We ran PET-OMat-S (machine-learned potential) on SnSrPCl in R3m, No. 160 (remark: doubtful: it relaxed to a cell whose proportions differ from the given one's by over 8%) and found that its minimum optical phonon frequency ω_min at the Γ point (imaginary modes negative) is 77.68 cm⁻¹.
When NbZrCN in P4/mmm, No. 123 is calculated with DFT-PBEsol, the minimum optical phonon frequency ω_min at the Γ point (imaginary modes negative) is 200.2 cm⁻¹.
We ran DFT-PBE on L12 Au3Ni in Pm-3m (at 6 GPa) and found that its minimum optical phonon frequency ω_min at the Γ point (imaginary modes negative) is 91.00 cm⁻¹.
We ran PET-OMat-S (machine-learned potential) on CaSi2 in P4_132, No. 213 and found that its minimum optical phonon frequency ω_min at the Γ point (imaginary modes negative) is 70.16 cm⁻¹.